Relaxed structures from a DFT study of an O vacancy near the interface of Al2O3 on cation-terminated In0.5Ga0.5As(001)

They can include metastable forms and reference structures, such as a clean host or a free molecule. Learned potentials proposed many of the starting structures, and made any amorphous part.

A reaction's end (Al58As48Ga28H4In28O97, charge +2), relaxed in HSE06:
263
Lattice="11.849 0 0 0 11.7451 0 0.4268 0.5867 31.418" pbc="T T T"
In 6.55 5.618 0.045
In 0.545 0.064 0.127
Ga 9.11 3.103 0.086
O 7.932 10.595 0.13
Ga 2.711 3.274 0.264
In 11.442 6.595 0.305
In 6.173 0.03 0.452
Ga 2.969 9.138 0.869
Ga 9 9.256 0.86
As 4.423 4.709 1.523
As 7.668 1.787 1.659
As 10.279 4.679 1.66
As 1.572 7.455 1.836
As 7.557 7.451 1.763
As 1.715 1.657 1.861
As 10.585 10.75 1.902
As 4.474 10.609 2.02
In 0.06 3.196 3.136
In 5.95 3.236 3.088
Ga 9.044 0.348 3.227
Ga 3.12 6.054 3.189
Ga 8.907 6.047 3.252
In 6.026 8.936 3.307
In 0.109 9.085 3.337
Ga 3.041 0.319 3.413
As 1.697 4.615 4.639
As 7.654 10.522 4.634
As 4.485 1.781 4.734
As 10.324 1.818 4.726
As 7.529 4.61 4.7
As 10.315 7.548 4.686
As 4.348 7.566 4.735
As 1.699 10.527 4.806
In 6.048 0.218 6.138
In 0.101 6.096 6.121
Ga 8.966 9.05 6.138
In 11.893 0.283 6.166
Ga 3.041 3.195 6.162
Ga 8.924 3.205 6.189
In 5.975 6.107 6.172
Ga 3.032 9.05 6.234
As 1.658 1.736 7.633
As 10.322 4.667 7.624
As 7.57 7.607 7.619
As 4.42 10.537 7.64
As 10.306 10.528 7.623
As 7.585 1.709 7.653
As 4.376 4.656 7.653
As 1.639 7.573 7.651
Ga 8.946 0.236 9.101
Ga 3.021 0.255 9.076
In 5.974 3.181 9.097
In 11.887 3.179 9.099
Ga 3.003 6.111 9.1
Ga 8.945 6.137 9.064
In 11.876 9.046 9.088
In 5.974 9.051 9.109
As 7.576 4.676 10.55
As 1.621 10.532 10.536
As 4.372 1.721 10.565
As 10.308 1.699 10.589
As 1.605 4.678 10.573
As 4.378 7.56 10.575
As 10.281 7.584 10.579
As 7.557 10.529 10.576
In 5.992 0.288 12.029
Ga 2.98 3.199 11.979
Ga 8.923 3.197 12.003
Ga 2.962 9.034 11.956
Ga 8.893 9.037 12.02
In 5.998 6.124 12.051
In 11.854 6.118 12.062
In 11.892 11.96 12.057
As 4.344 10.497 13.381
As 1.631 1.756 13.474
As 7.566 1.783 13.519
As 4.377 4.625 13.467
As 10.267 4.626 13.546
As 1.581 7.637 13.513
As 10.22 10.5 13.501
As 7.554 7.601 13.583
Ga 2.991 6.116 14.835
Ga 3.037 11.985 14.804
In 5.942 9.183 14.931
Ga 8.916 0.282 14.951
In 5.877 3.138 15.004
In 11.841 3.122 15
Ga 8.872 6.044 15.021
In 11.725 9.001 14.993
As 1.466 10.702 16.218
As 1.735 4.607 16.316
As 4.3 7.645 16.333
As 4.504 1.411 16.426
As 7.389 10.767 16.434
As 10.268 1.647 16.514
As 7.463 4.588 16.552
As 10.253 7.436 16.599
Ga 2.673 9.065 17.465
Ga 3.014 2.889 17.576
Ga 8.643 9.036 17.556
In 6.13 6.495 17.722
In 0.289 6.051 17.908
In 0.299 0.487 17.998
Ga 8.802 3.015 17.991
O 1.488 7.764 18.201
In 6.082 0.428 18.517
O 1.524 2.141 18.521
O 7.245 8.061 18.458
O 7.911 1.61 18.911
H 9.702 3.874 18.932
H 2.888 6.298 18.885
O 4.11 3.365 19.028
H 2.893 5.606 19.185
O 2.638 9.898 19.156
O 8.689 10.026 19.234
O 4.148 0.659 19.641
O 0.622 4.729 19.624
Al 1.243 8.573 19.737
O 5.62 10.204 19.69
Al 7.107 9.253 19.768
Al 1.011 3.041 19.929
O 11.461 9.29 19.882
O 11.554 11.756 19.947
Al 5.213 4.324 19.983
O 6.871 4.014 20.128
O 5.12 6.167 20.074
Al 10.174 10.565 20.148
Al 3.911 10.701 20.131
Al 3.827 2.134 20.61
Al 8.263 1.518 20.652
O 12.094 7.154 20.651
O 11.446 2.447 20.77
O 2.59 8.138 20.901
Al 3.557 6.712 21.01
O 2.311 2.945 21.094
O 6.754 0.852 21.184
Al 0.651 5.582 21.163
O 7.226 8.239 21.246
O 9.456 12.065 21.196
O 8.839 3.044 21.53
O 4.625 3.6 21.467
Al 6.185 6.821 21.547
Al 11.091 8.396 21.468
Al 11.589 0.813 21.605
O 9.695 9.608 21.595
O 2.398 5.552 21.69
Al 7.259 3.87 21.822
O 3.247 10.53 21.833
Al 10.52 3.32 21.988
O 4.157 1.177 22.196
O 11.156 4.963 22.19
O 4.655 7.091 22.311
O 1.341 0.904 22.417
O 7.036 5.544 22.392
Al 2.349 9.089 22.409
Al 3.122 4.035 22.466
O 9.964 7.386 22.482
Al 8.546 8.533 22.548
O 0.546 9.078 22.532
Al 5.831 1.226 22.589
Al 9.354 11.294 22.872
O 11.108 11.411 22.997
Al 2.854 11.935 22.986
O 6.715 2.729 23.098
O 11.145 2.343 23.284
Al 10.405 6.026 23.495
O 1.682 3.796 23.63
O 4.222 4.807 23.698
O 2.875 8.074 23.74
O 8.569 9.961 23.706
O 9.002 1.034 23.821
Al 1.15 2.074 23.819
O 7.661 7.696 23.876
Al 12.048 10.242 23.854
Al 3.875 6.593 23.964
Al 7.369 6.002 24.116
O 1.993 10.438 24.115
O 6.279 0.493 24.205
O 9.048 5.153 24.196
O 2.843 1.328 24.403
Al 7.52 1.76 24.356
O 11.854 6.363 24.459
Al 1.262 5.105 24.807
Al 10.395 1.689 24.932
O 5.361 6.81 24.873
O 12.17 1.432 25.241
O 6.882 4.752 25.238
Al 8.227 8.937 25.153
Al 2.498 9.046 25.158
O 11.144 9.566 25.197
Al 5.107 4.689 25.27
O 2.706 5.936 25.321
O 6.424 9.582 25.4
O 9.565 7.57 25.556
Al 8.636 4.122 25.719
Al 11.497 7.779 25.732
O 8.004 2.455 25.832
O 10.351 3.377 25.8
Al 6.16 11.292 25.771
Al 3.748 1.514 25.919
O 4.683 3.064 25.965
Al 5.48 8.209 25.987
O 1.329 8.346 26.238
O 9.829 12.228 26.244
O 3.812 8.801 26.259
O 1.124 4.285 26.36
O 4.654 11.838 26.44
O 8.691 9.705 26.702
Al 10.383 10.504 26.701
Al 0.822 1.044 26.852
O 4.598 5.362 26.942
Al 11.503 3.655 27.137
Al 2.703 5.1 27.085
O 11.226 6.568 27.067
Al 9.46 6.667 27.075
O 6.683 7.493 27.109
O 12.178 11.168 27.068
O 7.018 12.07 27.142
O 2.464 1.493 27.156
O 8.77 5.074 27.232
Al 8.528 1.287 27.322
Al 2.685 8.094 27.63
Al 4.923 3.674 27.76
O 11.612 2.043 27.878
O 1.993 6.459 28.015
Al 7.72 8.855 28.061
Al 5.677 6.349 28.151
O 10.916 9.431 28.191
O 3.182 3.804 28.253
Al 5.517 12.106 28.341
O 4.984 2.081 28.436
O 8.657 2.702 28.389
O 4.262 7.572 28.4
O 6.137 9.712 28.44
O 6.303 4.646 28.5
Al 12.181 6.2 28.481
O 8.946 7.477 28.484
Al 0.467 10.372 28.611
Al 8.03 4.256 28.716
O 11.816 4.486 28.715
O 2.06 9.518 28.696
Al 3.16 1.945 28.792
O 9.33 12.113 28.818
O 3.814 11.883 29.117
Al 10.75 1.298 29.268
Al 5.281 8.573 29.444
Al 10.076 8.482 29.47
O 8.548 9.55 29.497
O 11.516 7.197 29.698
O 11.868 11.692 29.745
O 6.261 7.125 29.764
Al 3.121 10.474 29.773
Al 8.175 11.201 29.791
O 6.609 12.039 29.811
O 1.759 2.087 29.917
Al 0.689 3.501 30.049
O 8.362 4.74 30.433
O 10.922 2.637 30.54
O 4.256 9.369 30.594
H 4.157 3.157 30.71
O 1.544 4.605 31.086
O 10.487 8.787 31.197
O 2.233 10.775 31.25
